Calculated properties

We ran r2SCAN on BaFeSeO6 (space group P312) and found that its c lattice constant is 5.797 Å and its mean Se-site bond distance (CN = 6) is 1.809 Å. When CdSe (space group P3121) is calculated with PBEsol, the c lattice constant is 9.767 Å and the mean Se-site bond distance (CN = 4) is 2.662 Å. When B2PAs (space group P-4m2) (+1.5% biaxial strain in the (100) plane) is calculated with HSE06, the c lattice constant is 4.720 Å, the calculated density is 4.112 g/cm³, the avg. NN distance r_NN is 2.009 Å, the shortest As nearest-neighbour distance is 2.056 Å, the first-shell As bond distance (max.) is 2.072 Å and the strain along the (100) plane normal is -0.349 %. When SiP (space group R-3m) (+1% biaxial strain in the (0001) plane) is calculated with r²SCAN+D3(BJ) (remark: doubtful: two programs disagree under rev-vdW-DF2), the c lattice constant is 22.50 Å and the strain along the (0001) plane normal is -0.509 %.